Calculated properties

| Compound | Space group | System | Theory | Remark | Result |
|---|---|---|---|---|---|
| MoSi2-type Au2Al | I4/mmm | Mg substituting for Al, 1 in 9 | r2SCAN | - | a 3.329 Å; cell length c 8.919 Å; mean distance between the dopant and its 14 nearest neighbours 2.958 Å; relative variation of the volume per atom 0.624 % |
| Pb4MgS5 | C2/m, No. 12 | - | r2SCAN | - | a 7.110 Å; lattice constant b 4.100 Å; cell length c 17.20 Å |
| Al3GaIn2Sb6 | P3m1, No. 156 | - | r2SCAN | - | a 4.454 Å; cell length c 21.83 Å |
| InMg5 | C2, No. 5 | gold-for-magnesium substitution (AuMg) (site 5 of 5), 1 in 50 | r2SCAN | - | a 3.211 Å; lattice constant b 16.45 Å; cell length c 5.087 Å; mean distance between the dopant and its 12 nearest neighbours 3.106 Å; relative variation of the volume per atom -0.830 % |
| AlSc3N2 | P63/mmc, No. 194 | - | r2SCAN | - | a 3.196 Å; cell length c 19.71 Å |
| AuY5Te4 | - | thin film exposing the (001) face, about 9 Å thick (on the ordered crystal's own axes) | PBEsol | - | a 9.544 Å; mean distance to the closest neighbouring atom 2.916 Å; thickness t measured between outermost atomic centres 6.487 Å |
| Zn3Cd5Se6Te2 | R3m, No. 160 | magnesium-for-zinc substitution (MgZn) (site 1 of 3), 1 in 9 | r2SCAN | - | a 4.285 Å; cell length c 84.92 Å; mean distance between the dopant and its 4 nearest neighbours 2.684 Å; relative variation of the volume per atom 0.609 % |
| AuCuTeSe3 | P21/m | Nb substituting for Te, 1 in 4 | r2SCAN | - | a 4.286 Å; lattice constant b 7.868 Å; cell length c 8.710 Å; mean distance between the dopant and its 3 nearest neighbours 2.513 Å; relative variation of the volume per atom -1.111 % |
| SnNb4C2P | P-6m2, No. 187 | aluminum-for-tin substitution (AlSn), 1 in 4 | r2SCAN | - | a 3.260 Å; cell length c 12.72 Å; mean distance between the dopant and its 12 nearest neighbours 3.111 Å; relative variation of the volume per atom -1.120 % |
| PtSnZrS6 | P3m1, No. 156 | arsenic-for-sulfur substitution (AsS) (site 2 of 6), 1 in 24 | r2SCAN+D3(BJ) | - | a 3.643 Å; cell length c 16.44 Å; mean distance between the dopant and its 3 nearest neighbours 2.655 Å; relative variation of the volume per atom -1.752 % |
| delafossite cuprous aluminate | R-3m, No. 166 | tin-for-aluminum substitution (SnAl), 1 in 13 | r2SCAN | - | a 2.876 Å; cell length c 17.11 Å; mean distance between the dopant and its 6 nearest neighbours 2.059 Å; relative variation of the volume per atom 3.245 % |
| IrSrSi | P213, No. 198 | - | r2SCAN | - | a 6.480 Å; ρ_calc 7.517 g/cm^3; mean distance to the closest neighbouring atom 2.569 Å; shortest interatomic distance d_min 2.330 Å |
| PbCdKCs | Ama2, No. 40 | indium-for-lead substitution (InPb), 1 in 8 | r2SCAN | - | a 6.840 Å; lattice constant b 8.905 Å; cell length c 11.51 Å; mean distance between the dopant and its 2 nearest neighbours 2.821 Å; relative variation of the volume per atom 0.003 % |
| MnSc3S6 | R3, No. 146 | titanium-for-scandium substitution (TiSc) (site 1 of 3), 1 in 9 | r2SCAN | - | a 6.345 Å; cell length c 17.40 Å; mean distance between the dopant and its 6 nearest neighbours 2.457 Å; relative variation of the volume per atom -0.697 % |
| Pb4Sn3S7 | Cm | - | PBEsol | - | a 7.141 Å; lattice constant b 4.126 Å; cell length c 23.70 Å |
| CdV2Cl6 | C2/m, No. 12 | chromium-for-vanadium substitution (Cr_V), 1 in 6 | r2SCAN+rVV10 | not the ground state | a 13.21 Å; lattice constant b 3.701 Å; cell length c 8.597 Å; mean distance between the dopant and its 6 nearest neighbours 2.521 Å; relative variation of the volume per atom 0.327 % |